Simulation summary

The (11-20) face of LaCoSeO6 (P312) (outermost layer O, subsurface O and O, from the bulk band edges) was studied in r2SCAN+U, where its ionization potential equals 6.67 eV.